Calculated properties

When the reaction Ir(MeCp)(chd)* + O* → Ir(cyclo[CH2CHCHCHCHCH])(MeCp)* + OH* on Ir(111) precovered with 7.4 O per nm² (1.61 nm² cell, chd: 1,3-cyclohexadiene) is calculated with optB88-vdW//rev-vdW-DF2 (remark: the same calculation in rev-vdW-DF2 missed its lab check on clean surfaces' barriers; an adsorbed state may be short-lived; the barrier may be too high, as the path starts above the reactants' lowest state), the activation barrier with respect to the separately adsorbed reactants is 0.76 eV.